Calculated properties

formula	case	method	result
[Ru(C₂H₃O₂)(OH)₃(H₂O)₂] in aqueous solution	octahedral, triplet, ligand bound by 1 carboxyl O; ligand, in any protonation state: acetate	ωB97M-V/SMD//B3LYP-D4 with no outer waters	net atomic charge of ruthenium from intrinsic atomic orbitals 1.65 e; IAO charge on the acetate ligand -0.60 e; average IAO charge per water ligand 0.14 e; IAO group charge averaged over the hydroxide ligands -0.44 e; IAO partial charge of the most positively charged hydrogen atom 0.444 e; spin population on Ru 1.60
aqueous-phase [Ru(C₂H₃N₃)₂(H₂O)₄]2+	octahedral, singlet, ligand bound by 2 ring N, protonated at ring N ×2; ligand, in any protonation state: 1,2,4-triazole	ωB97M-V/SMD//B3LYP-D4 with no outer waters	net atomic charge of ruthenium from intrinsic atomic orbitals 0.85 e; mean intrinsic atomic orbital charge per 1,2,4-triazole ligand 0.27 e; average IAO charge per water ligand 0.15 e; IAO partial charge of the most positively charged hydrogen atom 0.434 e